{"formula": "KBa2PaS5", "sg": "Immm", "xc": "r²SCAN+rVV10", "effective mass of electrons along the crystallographic a axis [m_0]": 2.0, "electron effective mass along the c axis [m_0]": 8.0, "conduction-band effective mass along b [m_0]": 12}
{"formula": "Cs2RuCl2F4", "sg": "Fmmm", "xc": "DFT (r2SCAN)", "effective mass of electrons along the crystallographic a axis [m_0]": 27}
{"formula": "C9H14O5", "sg": "P21", "xc": "r²SCAN+rVV10", "conduction-band effective mass along b [m_0]": 5.5, "effective electron mass at 4° to the a direction [m_0]": 37}
{"formula": "Sr3Co(CN)3", "sg": "P63/m", "xc": "DFT (r2SCAN)", "electron effective mass in the ab plane [m_0]": 0.82, "electron effective mass along the c axis [m_0]": 1.3}
{"formula": "RbLaZnS3", "sg": "Cmcm", "xc": "r²SCAN+rVV10", "effective mass of electrons along the crystallographic a axis [m_0]": 0.32, "electron effective mass along the c axis [m_0]": 0.54, "conduction-band effective mass along b [m_0]": 1.9}
{"formula": "Rb3TbY2S6", "sg": "C2/m", "xc": "r²SCAN+rVV10", "effective mass of electrons along the crystallographic a axis [m_0]": 0.50, "conduction-band effective mass along b [m_0]": 0.50, "electron effective mass perpendicular to the ab plane [m_0]": 0.68}
{"formula": "BaSr2CaS4", "sg": "P2/m", "xc": "r²SCAN+rVV10", "conduction-band effective mass along b [m_0]": 0.44, "electron effective mass along [101] [m_0]": 0.44, "electron effective mass along [10−1] [m_0]": 0.47}
{"formula": "YBi15O24", "sg": "Pm", "xc": "DFT (r2SCAN)", "conduction-band effective mass along b [m_0]": 0.33, "conduction-band effective mass at 19° from [101] [m_0]": 0.36, "electron effective mass along [10−1] [m_0]": 0.42}
{"formula": "Cs2HgWCl6", "sg": "R-3m", "xc": "r²SCAN+U+rVV10", "electron effective mass in the ab plane [m_0]": 28}
{"formula": "ordered Hf0.5Zr0.5S2", "sg": "C2/m", "xc": "r²SCAN+rVV10", "conduction-band effective mass along b [m_0]": 0.40, "electron effective mass in a direction tilted 6 degrees from the c axis [m_0]": 0.47, "effective electron mass at 6° to the a* axis [m_0]": 0.85}
{"formula": "Mn4CrF10", "sg": "R-3m", "xc": "r²SCAN+U", "electron effective mass in the ab plane [m_0]": 0.51, "electron effective mass along the c axis [m_0]": 0.70}
{"formula": "RbAgBrCl", "sg": "Cmcm", "xc": "r²SCAN+rVV10", "electron effective mass along the c axis [m_0]": 0.35, "effective mass of electrons along the crystallographic a axis [m_0]": 0.38, "conduction-band effective mass along b [m_0]": 0.39}
{"formula": "Y2Mg3UN6", "sg": "C2/m", "xc": "DFT (r2SCAN)", "conduction-band effective mass along b [m_0]": 5.0, "conduction-band effective mass at 6° from [10−1] [m_0]": 6.1, "conduction-band effective mass at 3° from [101] [m_0]": 7.1}
{"formula": "Cs2RbSn2Br7", "sg": "I4/mmm", "xc": "r²SCAN+rVV10", "electron effective mass in the ab plane [m_0]": 0.17, "electron effective mass along the c axis [m_0]": 8.7}
{"formula": "CaEuCl4", "sg": "Cmmm", "xc": "r²SCAN+rVV10", "electron effective mass along the c axis [m_0]": 0.50, "effective mass of electrons along the crystallographic a axis [m_0]": 0.79, "conduction-band effective mass along b [m_0]": 2.7}
{"formula": "PbOsBr6", "sg": "C2/c", "xc": "r²SCAN+rVV10", "conduction-band effective mass along b [m_0]": 4.7, "electron effective mass in a direction tilted 11 degrees from the c axis [m_0]": 8.3, "effective electron mass at 11° to the a* axis [m_0]": 16}